First-principles data

K4BaV2S8 in Ibam by r²SCAN+rVV10 -> per cent change in a-axis length for a unit-cell volume change of 1 per cent 0.32, percent change in lattice parameter b per 1% change in volume 0.42, relative change in cell parameter c (%) for a relative volume change of 1% 0.27
AuSn in Pnma by r²SCAN -> per cent change in a-axis length for a unit-cell volume change of 1 per cent 0.10, percent change in lattice parameter b per 1% change in volume 0.69, relative change in cell parameter c (%) for a relative volume change of 1% 0.21
hexagonal ScPtSn in P$\bar{6}$2m, #189 by r²SCAN -> per cent change in a-axis length for a unit-cell volume change of 1 per cent 0.17, relative change in cell parameter c (%) for a relative volume change of 1% 0.66
3R-NbS$_{2}$ by r²SCAN+rVV10 -> per cent change in a-axis length for a unit-cell volume change of 1 per cent 0.12, relative change in cell parameter c (%) for a relative volume change of 1% 0.76
monoclinic V$_{3}$Se$_{4}$ in C2/m, #12 by r²SCAN -> per cent change in a-axis length for a unit-cell volume change of 1 per cent 0.32, percent change in lattice parameter b per 1% change in volume 0.39, relative change in cell parameter c (%) for a relative volume change of 1% 0.34
5H-CaAlSi by r²SCAN (remark: In frozen waves, with the same functional and other k-points, the mode nearest to the one at 17 cm⁻¹ lies at 39, so that frequency is doubtful) -> per cent change in a-axis length for a unit-cell volume change of 1 per cent 0.16, relative change in cell parameter c (%) for a relative volume change of 1% 0.68
tetragonal CuN$_{3}$ in I4$_{1}$/amd, #141 by r²SCAN+rVV10 -> per cent change in a-axis length for a unit-cell volume change of 1 per cent 0.55, relative change in cell parameter c (%) for a relative volume change of 1% -0.09
hexagonal SmAuSn in P6$_{3}$mc, #186 by r²SCAN -> per cent change in a-axis length for a unit-cell volume change of 1 per cent 0.25, relative change in cell parameter c (%) for a relative volume change of 1% 0.51